[PBEsol] monoclinic ordered Cs1.5K0.5AgAs (#6): bulk modulus = 19 GPa